{"formula": "bcc Mo", "xc": "DFT (PBE)", "density of states within about 0.2 eV of the Fermi level [states/eV per atom]": 0.629, "mean Fermi velocity [10⁵ m/s]": 7.964}